DFT results

| Formula | Symmetry | Case | Theory | Remark | Result |
|---|---|---|---|---|---|
| Hg3S2Se | C2, No. 5 | bismuth incorporated on the sulfur sublattice (Bi_S), 1-in-8 replacement | PBE+D3(BJ) | doubtful: the moment doesn't fit the electron count, so bands are partly filled on this k-mesh | calculated gap between the highest occupied and lowest unoccupied levels 0.000 eV |
| CdZn5O6 | P3m1 | neutral Zn interstitial, 36-atom cell | optB88-vdW | - | calculated gap between the highest occupied and lowest unoccupied levels 0.036 eV |
| ordered CdSi0.5Ge0.5As2 | I-4, No. 82 | neutral arsenic antisite on the cadmium site (As_Cd) (site 1 of 2), supercell size: 32 atoms | LDA | - | calculated gap between the highest occupied and lowest unoccupied levels 0.000 eV |
| KMgP | Cmme, No. 67 | neutral interstitial hydrogen (H_i), -4.5% biaxial strain in the (110) plane of the ordered structure, 24-atom supercell | HSE06@PBE | - | calculated gap between the highest occupied and lowest unoccupied levels 0.790 eV; maximum spin magnetic moment on a single atom 0.079 μB |
| Bi2GeTe4 | - | bromine incorporated on the tellurium sublattice (Br_Te) (next to 6 Bi) in a sheet, with 6.25% bromine and +3% equibiaxial strain in the sheet plane | HSE06 | doubtful: the step to a band edge, which was taken from another method's bands, may not hold here | calculated gap between the highest occupied and lowest unoccupied levels 0.000 eV |
| ordered In0.5Ga0.25Al0.25P | R3m, No. 160 | tellurium incorporated on the phosphorus sublattice (Te_P) (next to 1 Ga and 3 In), 25% Te doping | PBEsol | - | calculated gap between the highest occupied and lowest unoccupied levels 0.000 eV |
| ordered MgS0.25Te0.75 | P3m1, No. 156 | selenium incorporated on the tellurium sublattice (Se_Te) (site 3 of 3), 1-in-12 replacement | PBE+D4 | - | calculated gap between the highest occupied and lowest unoccupied levels 1.752 eV |
| BaMn2Sb2 | I4/mmm, No. 139 | strontium incorporated on the barium sublattice (Sr_Ba), 1-in-5 replacement | PBE | - | calculated gap between the highest occupied and lowest unoccupied levels 0.102 eV |
| ordered W0.5Mo0.5S0.5Se1.5 | Pmn2_1, No. 31 | neutral molybdenum antisite on the sulfur site (Mo_S), supercell size: 24 atoms | vdW-DF-cx | - | calculated gap between the highest occupied and lowest unoccupied levels 0.000 eV |
| TiCuAl | P3m1 | Zn substituting for Cu, 25% Zn | PBE | - | calculated gap between the highest occupied and lowest unoccupied levels 0.000 eV |
| rock-salt PbSe | Fm-3m | neutral Pb-on-Se antisite, 32-atom cell | mBJ | - | calculated gap between the highest occupied and lowest unoccupied levels 0.000 eV |
| spinel CdCr2S4 | Fd-3m, No. 227 | - | LDA | - | calculated gap between the highest occupied and lowest unoccupied levels 0.065 eV |
| orthorhombic perovskite CrLaO3 | - | nitrogen incorporated on the oxygen sublattice (N_O) (site 2 of 2), 4.17% N doping | LDA | not the ground state | calculated gap between the highest occupied and lowest unoccupied levels 0.000 eV |
| Si11Sn | P3m1, No. 156 | - | PBE | - | calculated gap between the highest occupied and lowest unoccupied levels 0.000 eV |
| ordered Ge0.625Si0.375 | P3m1, No. 156 | antimony incorporated on the germanium sublattice (Sb_Ge) (site 4 of 10), 10% Sb doping | GFN1-xTB (tight binding) | - | calculated gap between the highest occupied and lowest unoccupied levels 0.000 eV |
| Ga4As3Sb | R3m | Si substituting for Ga (site 1 of 4), 6.25% Si | WC | - | calculated gap between the highest occupied and lowest unoccupied levels 0.000 eV |